DFT results

Formula & Symmetry & System & Functional & Remark & Result & lab value \\
\hline
CBrN & P4/nmm, #129 & under 1 GPa & HSE06+D3 & - & relative change in volume ΔV/V$_0$ -12.64 % & - \\
ZnMn2TiO6 & R3 & - & r2SCAN+rVV10 & - & largest on-site spin moment 4.122 Bohr magnetons & - \\
USbBi & P4/nmm, #129 & - & HISS & - & magnetization M 0.0 Bohr magnetons per atom & - \\
BaPtAs$_2$ & Cmcm, #63 & - & PET-OMat-S (machine-learned potential) & - & formation energy per atom -0.8 eV per atom & - \\
ZnAuAg3 & Cm & Cm order with 56% unlike pairs & r2SCAN meta-GGA & - & D(E) averaged from about 0.4 eV below to about 0.4 eV above E$_F$ 0.260 states/eV per atom; energy relative to the Cm ordering with 100% unlike pairs 11.53 meV atom⁻¹ & - \\
GdYO$_4$ & Cm, #8 & - & HSE06 hybrid DFT & - & reciprocal of the direction-averaged inverse hole effective mass 1.281 m0; largest on-site spin moment 6.842 Bohr magnetons & - \\
Ge2Ga2Te5 & P-3m1 & - & r2SCAN+rVV10 & - & V/N 27 Å3/atom & - \\
Zr$_2$NbSnS$_8$ & P2/m, #10 & - & BEEF-vdW & - & V/N 24 Å3/atom & - \\
MnAu3Mg & P21/m & - & SevenNet-0 (machine-learned potential) & - & V/N 18 Å3/atom & - \\
Sr$_2$Fe$_3$O$_3$S$_2$ & Pbam, #55 & - & GGA-PBEsol & - & magnetization M 1.1 Bohr magnetons per atom & - \\
AsOF & Cc, #9 & +2% (100) biaxial strain & TASK & - & reciprocal of the direction-averaged inverse hole effective mass 1.809 m0 & - \\
GaB$_3$N$_2$P$_2$ & - & freestanding sheet, uniaxially strained in-plane by +2%, normal to a shortest lattice vector, remaining dimensions unchanged & HSE06 hybrid DFT & - & computed band-gap energy 2.6 eV & - \\
In5N2As2Sb & R3m & - & PET-MAD-S 1.6 (machine-learned potential) & - & Hill-averaged shear modulus G$_H$ 22.77 GPa; Young's modulus (Voigt–Reuss–Hill average) 61.38 GPa; C11 96.38 GPa; C12 48.51 GPa; C13 46.48 GPa; C33 135.5 GPa & - \\
CaIr$_2$In$_2$ & P2$_1$/m, #11 & - & r2SCAN meta-GGA & - & formation energy per atom -0.4 eV per atom & - \\
NaAuS$_2$ & C2/m, #12 & - & HSE06 hybrid DFT & doubtful: it includes the strain energy of another functional's geometry & formation energy per atom -0.5 eV per atom & - \\
MgBe$_3$Ge$_4$P$_8$ & C2, #5 & - & HSE06 hybrid DFT & - & V/N 18 Å3/atom & - \\
MoPtAu & Cmmm & on the lattice of MoPdPt & r2SCAN+SOC & - & computed band-gap energy 0.0 eV & - \\
Zr$_2$CoZn & P4/mmm, #123 & - & r2SCAN+rVV10 & not the ground state; doubtful & V/N 17 Å3/atom & - \\
In$_2$CuAu$_3$Sn$_3$ & P3m1, #156 & - & HSE06 hybrid DFT & doubtful & D(E) averaged from about 0.2 eV below to about 0.2 eV above E$_F$ 0.258 states/eV per atom & - \\
InGe2Te3 & Immm & +3% biaxial strain in the (001) plane, other dimensions held & rMS-RPBEl & - & D(E) averaged from about 0.2 eV below to about 0.2 eV above E$_F$ 0.376 states/eV per atom & - \\
Sc$_8$SnGe$_3$N$_2$ & Amm2, #38 & - & HISS & - & computed band-gap energy 0.0 eV & - \\
MgCd$_3$S$_2$Se$_2$ & Fmm2, #42 & - & GGA-PBEsol & - & computed band-gap energy 1.2 eV & - \\
PdAgZnAl & F$\bar{4}$3m, #216 & - & r2SCAN meta-GGA & - & length of lattice vector a 6.189 Å; calculated density 8.591 g/cc; average nearest-neighbor distance ⟨d$_{NN}$⟩ 2.680 Å & - \\
beta-quartz germanium(IV) oxide & P6$_2$22, #180 & - & evGW0@r2SCAN & - & computed lowest direct band-gap energy E$_{dir}$ 7.003 eV & GeO2 (rutile, P42/mnm): band gap 4.68 eV \\
Sn$_2$Hg$_2$SeTe$_3$ & Cmmm, #65 & - & PET-OMAD-S (machine-learned potential) & - & min. optical phonon freq. at Γ (imag. as negative) 10.13 cm⁻¹ & - \\
SrGa6 & P4/mmm & - & PET-OMat-S (machine-learned potential) & - & formation energy per atom -0.3 eV per atom & - \\
Ba$_3$ZnAlSn$_2$ & Imm2, #44 & - & PET-MAD-S 1.6 (machine-learned potential) & - & Hill-averaged shear modulus G$_H$ 18.51 GPa; Young's modulus (Voigt–Reuss–Hill average) 46.58 GPa; Poisson's ratio (Hill) 0.258; longitudinal wave velocity of the polycrystalline aggregate 3.381 km s⁻¹; transverse elastic wave velocity in the polycrystal 1.930 km s⁻¹; elastic Debye temperature θ$_D$ 194.4 K & - \\
WRe$_2$S$_4$Se$_2$ & P$\bar{6}$m2, #187 & - & rev-vdW-DF2 & doubtful & magnetization M 0.1 Bohr magnetons per atom & - \\
Sc$_4$Ag$_2$TlAl & R$\bar{3}$m, #166 & - & PET-OMat-S (machine-learned potential) & - & formation energy per atom -0.3 eV per atom & - \\
Al5N2As3 & R3m & - & GGA-PBEsol & - & D(E) averaged from about 0.2 eV below to about 0.2 eV above E$_F$ 0.086 states/eV per atom & - \\
Cs$_2$TaOBr$_5$ & I4mm, #107 & under 3 GPa & HSE06 hybrid DFT & - & computed band-gap energy 2.8 eV & - \\
Hg$_2$MnPN$_4$ & Fmm2, #42 & - & WC & - & largest on-site spin moment 3.568 Bohr magnetons & - \\